Task: estimate the RPBE result for atomic F adsorbed on bare Pt(111) (coverage 0.94 per nm²) (remark: the same calculation in r2SCAN+rVV10 missed its lab check).
Answer: binding energy to the surface (negative if bound) -2.71 eV and adsorption energy using one-half the total energy of free F2 as the zero -1.73 eV

Q: What does HSE06-D3//r²SCAN+rVV10 give for SiMe3(OH) adsorbed on bare α-Al2O3(0001) (non-dissociative adsorption, θ = 0.73 nm⁻²) (remark: not checked against measurements; at best metastable, as a reacted form is lower in r2SCAN+rVV10)?
A: The binding energy to the surface (negative if bound) is -2.04 eV.

Task: estimate the ωB97M-V//r²SCAN+rVV10 result for Si(OEt)4 adsorbed on α-cristobalite SiO2(101) with 4.9 Si-CH3 per nm² (coverage 0.61 per nm², intact) (remark: not checked against measurements).
Answer: binding energy to the surface (negative if bound) -0.70 eV

Task: estimate the rev-vdW-DF2//r²SCAN+rVV10 result for NO adsorbed on a free monolayer of MoS2 (coverage 0.72 per nm², intact) (remark: not checked against measurements).
Answer: binding energy to the surface (negative if bound) -0.14 eV

Q: What does rev-vdW-DF2//r²SCAN+rVV10 give for OH on free-standing graphene (non-dissociative adsorption, θ = 0.77 nm⁻²) (remark: not checked against measurements)?
A: The binding energy to the surface (negative if bound) is -0.86 eV.

Task: estimate the ωB97M-V//r²SCAN+rVV10 result for atomic O adsorbed on fluorinated wurtzite ZnO(0001), with 5.6 bridging F per nm² (coverage 0.92 per nm²) (remark: not checked against measurements; the slab has an unscreened polarization field; a bond of the surface opens).
Answer: binding energy to the surface (negative if bound) -1.92 eV and adsorption energy using one-half the total energy of free O2 as the zero 0.76 eV

Q: What does r²SCAN+rVV10 give for HF adsorbed on bare RuAl(110) (coverage 1.00 per nm², intact) (remark: this method missed its lab check; at best metastable, as a reacted form is lower in r2SCAN+rVV10)?
A: The binding energy to the surface (negative if bound) is -0.35 eV.

Task: estimate the r²SCAN+rVV10 result for COS adsorbed on bare TiN(100) (coverage 0.86 per nm², intact) (remark: this method missed its lab check).
Answer: binding energy to the surface (negative if bound) -1.52 eV

Task: estimate the RPA+rSE@PBEsol//r²SCAN+rVV10 result for AlMe3 adsorbed on bare monoclinic HfO2(-111) (coverage 0.76 per nm², intact) (remark: not checked against measurements; counts from the monomer, though the vapour can be largely dimers).
Answer: binding energy to the surface (negative if bound) -2.26 eV

Q: What does RPA@PBEsol//r²SCAN+rVV10 give for H2O adsorbed on bare rutile TiO2(110) (coverage 0.87 per nm², intact) (remark: depends on the slab's thickness)?
A: The binding energy to the surface (negative if bound) is -0.94 eV.

Q: What does RPBE-D3//r²SCAN+rVV10 give for AlMe2Cl adsorbed on Si(100)-(2×1), with one Cl on each dimer atom (coverage 0.85 per nm², intact) (remark: not checked against measurements; counts from the monomer, though the vapour can be largely dimers; at best metastable, as a reacted form is lower in r2SCAN+rVV10)?
A: The binding energy to the surface (negative if bound) is -0.31 eV.

Q: What does RPBE//rev-vdW-DF2 give for CH3 adsorbed on Al/Ni-terminated NiAl(110) precovered with 8.5 CH3 per nm² (0.94 nm² cell) (remark: the same calculation in rev-vdW-DF2 missed its lab check on clean surfaces)?
A: The ΔE_ads (negative for stable adsorption) is 0.04 eV and the change in E_ads with respect to the pristine surface (positive = less strongly bound) is 1.15 eV.

Q: What does optB88-vdW//rev-vdW-DF2 give for MoOCl4* on Si-terminated t-MoSi2(112) (remark: the same calculation in rev-vdW-DF2 missed its lab check; the surface itself rearranges)?
A: The ΔE_ads (negative for stable adsorption) is -2.97 eV and the formation energy (reference phases: Mo(s), HCl(g), H2O(g), H2(g)) is -4.12 eV.

Task: estimate the RPA+rSE@PBEsol//r²SCAN+rVV10 result for pyridine adsorbed on bare monoclinic ZrO2(-111) (non-dissociative adsorption, θ = 0.75 nm⁻²) (remark: not checked against measurements).
Answer: binding energy to the surface (negative if bound) -1.45 eV

Task: estimate the r²SCAN+rVV10 result for MgCp2 adsorbed on Si0.5Ge0.5(100)-(2×1), with one Cl on each dimer atom (coverage 0.82 per nm², intact) (remark: not checked against measurements; one random arrangement of the alloy; at best metastable, as a reacted form is lower in r2SCAN+rVV10).
Answer: binding energy to the surface (negative if bound) -0.50 eV

Q: What does r²SCAN+rVV10//rev-vdW-DF2 give for Al(N(CH3)2)(CH3)2 adsorbed on Al-terminated Al3Ti(110) (remark: the same calculation in rev-vdW-DF2 missed its lab check; some starts fell apart, so it may be short-lived)?
A: The ΔE_ads (negative for stable adsorption) is -1.90 eV and the formation energy (reference phases: Al(s), CH4(g), NH3(g), H2(g)) is 1.32 eV.

Q: What does r²SCAN+rVV10//rev-vdW-DF2 give for CH3OH adsorbed on the (0001) face of ruthenium already covered with 1.9 cyclopentadienyl ligands per square nanometer (simulation cell of 1.59 nm² in the surface plane) (remark: the same calculation in rev-vdW-DF2 missed its lab check on clean surfaces)?
A: The ΔE_ads (negative for stable adsorption) is -0.76 eV.

Task: estimate the RPBE-D3//r²SCAN+rVV10 result for HCl adsorbed on hydroxylated hexagonal La2O3(0001) with 10.0 OH per nm² (non-dissociative adsorption, θ = 0.83 nm⁻²) (remark: not checked against measurements; one of several forms of this termination; the surface is metastable, as it has a lower form; at best metastable, as a reacted form is lower in r2SCAN+rVV10).
Answer: binding energy to the surface (negative if bound) -0.19 eV

Q: What does RPBE-D3//r²SCAN+rVV10 give for trisilylamine adsorbed on hydroxylated rutile SnO2(110), with 4.7 terminal OH and 4.7 bridging OH per nm² (coverage 0.78 per nm², intact) (remark: not checked against measurements; depends on the slab's thickness; at best metastable, as a reacted form is lower in r2SCAN+rVV10)?
A: The binding energy to the surface (negative if bound) is -0.48 eV.

Task: estimate the r²SCAN+rVV10 result for H2O adsorbed on hydroxylated bixbyite In2O3(111), with 3.4 bridging OH per nm² (coverage 0.56 per nm², intact) (remark: not checked against measurements).
Answer: binding energy to the surface (negative if bound) -1.15 eV

Task: estimate the optB88-vdW result for atomic Cl adsorbed on bare C54-TiSi2(001) (θ = 0.64 nm⁻²) (remark: not checked against measurements; the clean slab may have lower forms; the thin slab distorts; the surface is metastable, as it has a lower form; a bond of the surface opens).
Answer: binding energy to the surface (negative if bound) -4.27 eV and adsorption energy using one-half the total energy of free Cl2 as the zero -2.90 eV

Q: What does RPA+rSE@PBEsol//r²SCAN+rVV10 give for HCl adsorbed on β-Si3N4(0001) with 6.0 Cl and 6.0 NH per nm² (coverage 0.67 per nm², intact) (remark: not checked against measurements)?
A: The binding energy to the surface (negative if bound) is -0.15 eV.

Task: estimate the rev-vdW-DF2 result for SiI2 adsorbed on Co/Si-terminated CoSi(100) (remark: this method missed its lab check; some starts fell apart, so it may be short-lived).
Answer: ΔE_ads (negative for stable adsorption) -3.59 eV and formation energy w.r.t. HI(g) + SiH4(g) + H2(g) -3.68 eV

Q: What does vdW-DF2 give for C2H4 on O-precovered Ir(111) (quarter monolayer, fcc hollows, 2×2 periodicity) (non-dissociative adsorption, θ = 0.98 nm⁻²) (remark: not checked against measurements)?
A: The binding energy to the surface (negative if bound) is -0.60 eV.